The (331) facet of cubic VMo (Fd-3m) was studied in r²SCAN, where its work function equals 4.35 eV.
Within G0W0 from r²SCAN, SrLa2WO7 (P21/c) is found to have an offset of the lowest direct bandgap above the fundamental bandgap in one-shot GW before excitonic corrections of 0.04 eV.
hexagonal NaBaInTeO$_6$ (P-6c2) was studied in r²SCAN, where its mass density equals 5.66 g cm⁻³, its energy relative to the most stable decomposition products equals 105 meV per atom and its cohesive energy of the solid equals 4.34 eV per atom.
Within r²SCAN, orthorhombic Ba$_2$OI$_2$ (Ibam) is found to have a mean atomic volume of 36.5 Å^3/atom.
tetragonal AgHgF$_2$ (I4/mmm) was studied in G0W0 from r²SCAN, where its smallest direct quasiparticle gap from G0W0 on top of r2SCAN equals 2.25 eV and its r2SCAN-based G0W0 direct–fundamental gap difference equals 0.81 eV.
Within r²SCAN+U, orthorhombic AgCrVO$_4$ (Pmma) (remark: the magnetic order is undecided) is found to have a net spin moment of 0.00 μB per atom.
Within PET-OMat, harmonic, on a structure that the potential relaxed and DFT didn't, orthorhombic BaMnCrO$_6$ (Pmc2$_1$) is found to have a lowest Γ-point optical phonon frequency from a machine-learned potential (negative if imaginary) of -44 cm⁻¹, a MLIP highest zone-center phonon frequency without the non-analytical correction of 961 cm⁻¹, a phonon ω$_{min}$ over cell-doubling q (ML potential, < 0 if imaginary) of -44 cm⁻¹ and a phonon ω$_{max}$ (MLIP) of 971 cm⁻¹.
Within r²SCAN, tetragonal MnCu (P4/mmm) is found to have an enthalpy of formation of -0.06 eV per atom.